Computed values

Formula & Space group & System & measured & Method & Effective mass of electrons [mₑ] \\
\hline
Ge$_3$Si$_3$N$_8$ & R$\bar{3}$m, No. 166 & +0.5% biaxial strain in the (0001) plane & - & DFT (PBE) & 0.33 \\
Ge$_7$Si$_5$ & P3m1, No. 156 & - & - & r2SCAN meta-GGA & 0.29 \\
tetragonal BaTiO$_3$ & - & - & electron mass 6.5 m_e & DFT (PBEsol) & 0.59 \\
Al2AsSb & R3m & - & - & DFT-LDA & 0.10 \\